Calculated properties

r2SCAN ΔSCF on r2SCAN+rVV10 geometries run on bare (001) surface of monoclinic HfO2, Hf atom (bonded to 4 Cl, and to 2 O of the surface) of intact adsorbed HfCl4, adsorption density 0.95 nm⁻² (remark: not checked against measurements; the surface is metastable, as it has a lower form; partly dissociated, with a bond stretched by over 18%; a bond of the surface opens; less sure for a transition metal in a compound) finished: core-level Hf 4f7/2 binding-energy shift (relative to Hf bonded to 4 Cl in gaseous HfCl4) = -1.86 eV, initial-state part of the Hf 4f7/2 shift (relative to Hf bonded to 4 Cl in gaseous HfCl4) = -0.64 eV, final-state (screening) part of the Hf 4f7/2 shift (relative to Hf bonded to 4 Cl in gaseous HfCl4) = -1.22 eV